First-principles data

Compound & Case & Functional & Remark & C_Q (e²qQ/h) of ⁷¹Ga [MHz] \\
\hline
non-crystalline In–Ga–Zn oxide with [In]:[Ga]:[Zn] = 3:2:1 & Ga atom (bonded to 5 O at 1.84 to 2.19 Å), defect-free, melt-quenched sample 6 & r2SCAN with semicore states & such values missed their lab check; a learned potential made the glass & -25.9 \\